Computed values

According to r2SCAN+rVV10, B13N2 [R-3m] (at 8 GPa) has a density of states within about 0.4 eV of the Fermi level of 0.175 states/eV per atom. At the LDA level, Mo3ReS8 [P-6m2, hexagonal] shows a density of states within about 0.4 eV of the Fermi level of 0.257 states/eV per atom and a largest spin moment on one atom of 0.001 μB. According to PBEsol, TaVO4 [P-421m] (on the lattice of TaNbO4) has a density of states within about 0.4 eV of the Fermi level of 0.372 states/eV per atom, a spin polarisation near the Fermi level of 89.45 % and a largest spin moment on one atom of 1.725 μB. According to PBE, CrW3O12 [Pmmm, orthorhombic] has a density of states within about 0.4 eV of the Fermi level of 0.332 states/eV per atom.